Simulation summary

Crystal & Space group & System & Functional & Remark & Result \\
\hline
monoclinic ZrO2 & No. 14 & (Ge_{Zr}–N_{O}) defect complex, charge 0, spin 1/2, on the O site with 3 Zr at a mean 2.09 Å, about C1 symmetry, nucleus: O with 3 Zr at 2.05 to 2.17 Å, 2.81 Å from the atom with the most spin & DD-PBE0 on HSE06 geometries & this charge is never the stable one & isotropic hyperfine parameter a for ¹⁷O -10.3 MHz; ¹⁷O anisotropic HFCC A_aniso (A∥ = A_iso + 2A_aniso) -5.35 MHz; ¹⁷O quadrupole coupling constant 0.74 MHz; spin density integrated over the atom's Voronoi cell 0.032 electrons \\
LaAlO3 (amorphous) & - & reaction Al-O + HCl → Al-Cl + H-O of one molecule with one Al-O bond, at one 1.74 Å bond picked for a low transition state and for a low product, with the attacked Al bonded to 4 O, and the leaving O to 2 Al and 1 La at angles of 121° and 143° to the bond & PBE0-D3(BJ) on r2SCAN+rVV10 geometries & a learned potential made the glass; the molecule splits at another bond first; the attacked bond doesn't fully break & computed HOMO–LUMO gap of the product cell at Γ 6.13 eV \\
gaseous SiH2Br2 & - & name: dibromosilane & binary-encounter-Bethe (BEB) theory on G0W0 levels//ωB97X-D3(BJ) & not checked against measurements & electron energy at the ionization cross section maximum 60 eV \\
the gas-phase ligand exchange WH2F4 + AlH3 → WH3F3 + AlH2F & - & - & ωB97X-D3(BJ) & - & ΔS_r(T = 298 K, P = 1 bar) 27.8 J/(mol K); zero-point energy correction to the reaction enthalpy 2.4 kJ mol⁻¹ \\